Simulation summary

the gas-phase dissociation CrOF4 → CrOF3 + F
functional: CCSD(T)//ωB97X-D3(BJ)
remark: not checked against measurements; some of this molecule's thresholds have a large triples correction
energy required to break the bond at T = 0 K: 1.85 eV

tetragonal MoSi2(110) surface (Mo/Si-terminated) containing one Ag-on-Si point defect at a depth of 2.3 Å
functional: BEEF-vdW on rescaled rev-vdW-DF2 geometries
remark: the same calculation in rev-vdW-DF2 missed its lab check on pure metals; reference state: run without spin, though it may be magnetic
E_segr from a like site at 4.5 Å depth to this site (negative if exothermic): 0.00 eV

O monovacancy close to the am-SiO2/beta-Ga2O3(010) heterointerface, 0.9 Å from interface 1 on the β-Ga2O3 side, 3-fold Ga-coordinated site
functional: TASK
remark: one site in one model; a metastable level in HSE06; the same calculation in HSE06 missed its lab check
Fermi-level position of the +2/+1 charge-state crossover above the β-Ga2O3 VBM: 2.23 eV
Fermi-level position of the +1/0 charge-state crossover above the β-Ga2O3 VBM: 1.91 eV

HfZrO4 (Pc), (N_{O} + La_{Hf}) complex, orthorhombic (polar), (001) planes occupied alternately by Hf and Zr, defect charge 0, O site with CN = 4, C1 local symmetry
functional: HSE06 at r2SCAN's lattice
N–O bond length at the defect: 1.494 Å